DFT results

Compound  Symmetry  Case  Functional  Work function [eV]
SmPdSb(10-10) slab  P6_3/mmc, No. 194  outermost layer half a plane of Sm, subsurface PdSb  r²SCAN  2.2